A substitutional oxygen impurity at the nitrogen site complexed with a substitutional manganese impurity at the gallium site in α-gallium mononitride (charge 0, spin 5/2, about Cs symmetry, nucleus: Mn with 3 N at 2.05 Å and 1 O at 2.16 Å, part of the defect and with the most spin) was studied in HSE06 (remark: transition-metal guests' couplings missed their lab check; the orbital term is left out, and may be large), where its manganese-55 hyperfine tensor eigenvalue closest to zero equals -97.6 MHz, its principal value of A(⁵⁵Mn) with the second-largest magnitude equals -97.8 MHz, its largest-magnitude principal value of the ⁵⁵Mn hyperfine tensor equals -105 MHz and its core-polarization contribution to the ⁵⁵Mn isotropic hyperfine constant equals -226 MHz.